[WC] Li12As2BiP [Imm2] (remark: doubtful: it includes the strain energy of another functional's geometry): enthalpy of mixing ΔH_mix from the P-6m2 end members Li6AsBi and Li6AsP = 4.396 meV/atom